Calculated properties

Within vdW-DF-C09, Au2MnF6 (C2/m) (remark: doubtful: it includes the strain energy of another functional's geometry) is found to have a heat of formation of -1.49 eV atom⁻¹.